We ran LC-ωPBE on the neutral S vacancy (V_S) in ordered ZnS0.25Te0.75 [R3m, #160] (32-atom simulation cell) and found that its calculated widest gap near the Fermi level is 6.277 eV and its calculated gap between filled and empty levels is 6.277 eV.
We ran PET-OMat-S (machine-learned potential) on Ti2MnS4 [C2/m, #12] (remark: without LO-TO splitting) and found that its highest zone-center phonon frequency is 359 cm⁻¹.
When Pd3RuSc4 [P4/mmm, #123] is calculated with HSE06, the density of states within about 0.2 eV of the Fermi level is 0.445 states/eV per atom.
We ran PBEsol+DMFT on MnTeMoO6 [P21212] (remark: not the ground state) and found that its largest lasting moment of a d shell in the paramagnet is 4.840 μB and its largest instantaneous moment of a d shell is 4.856 μB.
We ran r2SCAN on the (001) face of FeB-type HfSi (10.4 Å thick) and found that its surface energy is 2.50 J/m².
We ran PBEsol on the (100) face of SnInRh2 [I4/mmm, #139] (6.5 Å thick) and found that its calculated band gap is 0.00 eV.
When Fe at the Ru position (Fe_Ru) in RuMnYC2 [I-4m2, #119] (1-in-5 replacement) is calculated with PBEsol, the substitution energy is -1.06 eV.
When the neutral Rb vacancy (Vac_Rb) in elpasolite VNaRb2F6 (30-atom supercell, elemental reference states) is calculated with r2SCAN (remark: doubtful: it includes the strain energy of another functional's geometry), the formation energy is 2.91 eV.
When a neutral O interstitial in SnS [P21/m] (32-atom cell, Sn-rich) is calculated with HSE06 (remark: doubtful: it includes the strain energy of another functional's geometry), the formation energy is -0.41 eV.
When Sn2Mg2Sr [P4/nmm, #129] is calculated with PET-OMAD-S (machine-learned potential), the formation energy is -0.46 eV per atom.
When C substituting for Zn in ZnTe [P6422] (1 in 12) is calculated with evGW@r2SCAN, the calculated widest gap near the Fermi level is 1.198 eV and the calculated gap between filled and empty levels is 1.198 eV. Experiment gives undoped ZnTe (phase not stated) a band gap of 2.26 eV (300 K, direct; zincblende and wurtzite not distinguished).
When the (11-20) surface of CaTaN2 [R-3m] (9.4 Å film) is calculated with PBEsol, the density of states within about 0.2 eV of the Fermi level is 0.342 states/eV per atom.